cubic CaSiO₃ perovskite [Pm3̄m], -2.25% biaxial strain in the (001) plane; WC; conduction-band effective mass 0.51 m0
SnSi₆C₇ [Imm2]; GFN1-xTB (tight binding); computed band-gap energy 1.8 eV
Hf3TiSe8 [R-3m]; HSE06+D3(BJ) (remark: doubtful: it includes the strain energy of another functional's geometry); formation energy per atom -1.4 eV/atom
C₈H₂₈F₆N₂O₄V₂ [P1̄]; r2SCAN+D3(BJ); magnetization M 0.0 Bohr magnetons per atom
NaGeSb [P6₃mc]; r²SCAN; unit-cell edge length a 4.047 Å; lattice parameter c 11.76 Å; density 4.329 g/cm³; mean distance to the closest neighbouring atom 2.854 Å
K₃Rb₃H₄Br₂ [C2]; GGA-PBEsol; lowest Γ-point phonon frequency excluding acoustic modes (imaginary reported as negative) 18.17 1/cm; ε∞ (isotropic average) 2.772; polarization-averaged long-wavelength refractive index 1.665
Co₅Ni₃Pt₂ [Amm2]; GGA-PBEsol; density 12.40 g/cm³; mean distance to the closest neighbouring atom 2.473 Å; unit-cell edge length a 4.075 Å; b 2.588 Å; lattice parameter c 21.87 Å; average Pt-site bond length (12 nearest neighbors) 2.560 Å
Cu4CdHgI8 [Amm2]; r²SCAN; hole effective mass mh* harmonically averaged over directions 0.590 m0